DFT results

Q: What does DFT (LDA) give for Cd1 Mg5 O6 in C2/m, #12 (remark: doubtful)?
A: The direction-averaged hole mass mh (harmonic mean) is 2.931 m₀.

Q: What does PBE+D3(BJ) give for 1T-HfSe2 (remark: doubtful: the gap is so narrow that the bands may be inverted)?
A: The direction-averaged hole mass mh (harmonic mean) is 0.370 m₀.

Q: What does GLLB-SC give for S1 Se3 Te2 Zn6 in P3m1, #156 (at p = 4.5 GPa)?
A: The direction-averaged hole mass mh (harmonic mean) is 0.285 m₀.

Q: What does TPSS give for YBO3 in Pm-3m?
A: The direction-averaged hole mass mh (harmonic mean) is 0.704 m₀.

Task: estimate the GLLB-SC result for halite (NaCl).
Answer: direction-averaged hole mass mh (harmonic mean) 1.578 m₀

Q: What does DFT-PBEsol give for SiGe in P3m1 (+1.5% shear strain between [1-100] and [0001]) (remark: doubtful: the gap is so narrow that the bands may be inverted)?
A: The direction-averaged hole mass mh (harmonic mean) is 0.138 m₀.

Q: What does WC give for Al2 Ga1 N4 Sc1 in P4mm, #99?
A: The direction-averaged hole mass mh (harmonic mean) is 0.311 m₀.

Q: What does DFT-r2SCAN give for O6 Pb1 Sn1 Sr2 in Fm-3m, #225 (keeping the Sr2TiSnO6 lattice) (remark: doubtful)?
A: The direction-averaged hole mass mh (harmonic mean) is 0.530 m₀.